First-principles data

B2GP-PLYP-D3(BJ)//ωB97X-D3(BJ) gives the dissociation of GeH₂(OH) into GeH(OH) and H in the gas phase (remark: not checked against measurements) a bond dissociation energy at 0 K of 1.75 eV. r2SCAN-D4//ωB97X-D3(BJ) gives the dissociation of TeBr₃ into TeBr₂ and Br in the gas phase (remark: not checked against measurements) a bond dissociation energy at 0 K of 1.47 eV. B2GP-PLYP-D3(BJ)//ωB97X-D3(BJ) predicts that the unimolecular gas-phase decomposition of ZnCl(NC₄H₈) to ZnCl + NC₄H₈ (ligand: pyrrolidino) (remark: not checked against measurements) has a bond dissociation energy at 0 K of 2.84 eV. B2GP-PLYP-D3(BJ)//ωB97X-D3(BJ) predicts that the dissociation of gaseous Sc(NH₂) into Sc and NH₂ (remark: not checked against measurements; spin-contaminated) has a bond dissociation energy at 0 K of 3.56 eV. r2SCAN-D4//ωB97X-D3(BJ) predicts that the gas-phase dissociation Al(CH2tBu)Cl2 → AlCl2 + CH2tBu (remark: not checked against measurements) has a bond dissociation energy at 0 K of 3.14 eV. CCSD(T)//ωB97X-D3(BJ) predicts that the gas-phase dissociation F2 → F + F (parent molecule: fluorine) (remark: not checked against measurements) has a bond dissociation energy at 0 K of 1.52 eV. B2GP-PLYP-D3(BJ)//ωB97X-D3(BJ) gives the dissociation of TiFCl₂ into TiCl₂ and F in the gas phase (remark: not checked against measurements) a bond dissociation energy at 0 K of 6.03 eV. B2GP-PLYP-D3(BJ)//ωB97X-D3(BJ) predicts that the gas-phase dissociation NClBr2 → NClBr + Br (remark: not checked against measurements) has a bond dissociation energy at 0 K of 1.08 eV. B2GP-PLYP-D3(BJ)//ωB97X-D3(BJ) predicts that the gas-phase dissociation TiCl3(OMe) → TiCl2(OMe) + Cl (remark: not checked against measurements) has a bond dissociation energy at 0 K of 4.14 eV. B2GP-PLYP-D3(BJ)//ωB97X-D3(BJ) gives the gas-phase dissociation TiCl2(OMe)2 → TiCl2(OMe) + OCH3 (remark: not checked against measurements) a bond dissociation energy at 0 K of 4.19 eV. r2SCAN-D4//ωB97X-D3(BJ) gives the gas-phase dissociation CHCl=CHCl → CHClCCl + H (parent molecule: (Z)-1,2-dichloroethylene) (remark: not checked against measurements) a bond dissociation energy at 0 K of 4.40 eV. B2GP-PLYP-D3(BJ)//ωB97X-D3(BJ) predicts that the unimolecular gas-phase decomposition of Ir(CO)₂ to Ir(CO) + CO (remark: not checked against measurements) has a bond dissociation energy at 0 K of 2.10 eV. CCSD(T)//ωB97X-D3(BJ) gives the unimolecular gas-phase decomposition of GaH₂(OH₂) to GaH₂ + H₂O (remark: not checked against measurements) a bond dissociation energy at 0 K of 0.37 eV. PBE0-D3(BJ)//ωB97X-D3(BJ) gives the gas-phase dissociation NH2OH → NH2 + OH (parent molecule: hydroxylamine) (remark: not checked against measurements) a bond dissociation energy at 0 K of 2.59 eV. r2SCAN-D4//ωB97X-D3(BJ) predicts that the gas-phase dissociation SnH3Ph → SnH3 + Ph (remark: not checked against measurements) has a bond dissociation energy at 0 K of 3.00 eV. PBE0-D3(BJ)//ωB97X-D3(BJ) predicts that the gas-phase dissociation InCl2(OSiMe3) → InCl(OSiMe3) + Cl (remark: not checked against measurements) has a bond dissociation energy at 0 K of 3.69 eV.